compound  symmetry  system  functional  remark  result
Si at the (202̄1)[12̄10] symmetric tilt grain boundary in hcp Ru  -  substituted for Ru, areal solute concentration 4.18 atoms/nm²  r2SCAN  -  shortest Si-Ru distance 2.36 Å; shortest Si-Si distance 2.70 Å; Bader charge of the Si solute 0.58 e; expansion normal to the boundary, relative to the clean one -0.09 Å
one Zr atom on an unsupported 1H-MoS₂ monolayer in which a single Mo is replaced with Nb  -  -  r2SCAN+rVV10  this method missed its lab check  energy relative to the free atom (at the transition state for passing through) -1.01 eV; energy relative to bulk Zr (at the transition state for passing through) 4.95 eV; energy relative to an adatom on the pristine sheet (at the transition state for passing through) 1.95 eV
C  Fd3̄m  magnesium interstitial (Mgᵢ), in the q = +2 charge state  PBEsol  from a small supercell, whose images affect the defect strongly  distance from Mg to C (the 4 nearest C) 1.73 Å; stretching force constant between Mg and C (the 4 nearest C) 31.7 eV/Å²; distance from Mg to C (the 5th to 10th nearest C) 1.91 Å; stretching force constant between Mg and C (the 5th to 10th nearest C) 15.1 eV/Å²
TiSi  Pnma  interstitial B, under 1 bar each of B2H6 and H2, if no compound forms  r2SCAN  not checked against measurements; beyond the dilute limit, so only a formal value  log10 of the solubility in B atoms per host atom (800 °C) -1.4